DFT results

Cs2AuPBr6 in P4/mmm | PET-OMAD-S (machine-learned potential) | V/N 30.5 A^3/atom
TiPtAl<sub>2</sub> in Fm-3m, at the lattice parameters of TiNiAl<sub>2</sub> | PBE | second-order elastic constant C<sub>12</sub> 158.5 GPa | second-order elastic constant C<sub>44</sub> 106.3 GPa | maximum spin magnetic moment on a single atom 1.375 μ_B | VRH Poisson's ratio 0.323 | polycrystalline longitudinal sound velocity 5.791 km/s | shear sound speed (polycrystalline) 2.964 km/s
W3MoO12 in P4, -3% biaxial strain in the (100) plane | PBEsol (remark: without LO-TO splitting) | ω<sub>max</sub>(Γ) 1073 1/cm
Fe<sub>3</sub>CoNi<sub>2</sub> in P4/mmm, (001)-plane biaxial strain: -1% | SevenNet-0 (machine-learned potential) | energy relative to the unstrained structure 1.220 meV/atom | avg. in-plane stress (+ = tension) -1.788 GPa
SiWO<sub>5</sub> in Pm, (001)-plane biaxial strain: +1.5% | MACE-MPA-0 (machine-learned potential) | V/N 14.4 A^3/atom
rhombohedral LiNbO<sub>3</sub> in R3c, initial space group Cc | MACE-MPA-0 (machine-learned potential) | enthalpy of formation -2.64 eV per atom [expt.: formation enthalpy -1338 kJ/mol]
LiAg<sub>3</sub>Cl<sub>4</sub> in C2/m, (001)-plane biaxial strain: +1.5% | PBE+D3(BJ) | calculated energy band gap 1.43 eV
InBSbAs in P3m1 | PET-OMat-S (machine-learned potential) | V/N 23.7 A^3/atom
trigonal WVS₂Se₂ in P3m1 | PBE+D3(BJ) | lattice parameter along the a axis 3.216 Å | cell parameter along the c axis 24.34 Å | volumetric mass density 6.956 g/cc | average nearest-neighbour interatomic distance 2.430 Å
K<sub>4</sub>ZnBiAs in R3m, (10-10)-plane biaxial strain: -1% | r2SCAN | energy relative to the unstrained structure 0.854 meV/atom | avg. in-plane stress (+ = tension) -0.343 GPa
Ge<sub>2</sub>CO<sub>2</sub>, ultrathin sheet, biaxial in-plane strain ε = -1.5% | PBE0@PBE | valence band maximum below the vacuum level 8.80 eV
CoAlCu2 in P4mm | RPBE | net magnetic moment μ 0.04 μ_B/atom